DFT results

Compound  Symmetry  System  Method  Remark  Result
RbCeSe$_{2}$  R$\bar{3}$m  -  MS1  -  net magnetization 0.25 Bohr magnetons per atom
MnP-type IrSi  Pnma  (010) surface, 6.5 Å film  DFT-LDA  -  density of electronic states g(E) within roughly 0.2 eV on either side of the Fermi level 0.457 states/eV per atom
Ba2AuSb  Fm-3m  neutral Au-on-Sb antisite, 32-atom cell  r²SCAN  -  maximum site-projected spin moment 0.237 Bohr magnetons
1T-platinum diselenide  -  Pb substitutional on Pt, site fraction 1/9  DFT-LDA  -  density of electronic states g(E) within roughly 0.4 eV on either side of the Fermi level 0.209 states/eV per atom
tetragonal YC2  I4/mmm  P substituting for C, 1 in 16  GGA-PBEsol  -  energy of substitution 0.40 eV
CdZn3SnO6  R3m  neutral Sn-on-Zn antisite (site 2 of 3), 33-atom cell, from the pure elements  MACE-MPA-0 (machine-learned potential)  -  E$_{f}$ -0.49 eV
SrNi$_{2}$Sb$_{2}$  P4/nmm  neutral vacant Ni site (4-fold site), pure-element reservoirs, 30-atom supercell  r2SCAN+rVV10  doubtful: it includes the strain energy of another functional's geometry  E$_{f}$ 0.20 eV
Ta$_{5}$Nb$_{4}$Pt (101) surface  P4/mmm  slab thickness = 9.6 Å  vdW-DF-cx  -  density of electronic states g(E) within roughly 0.2 eV on either side of the Fermi level 0.997 states/eV per atom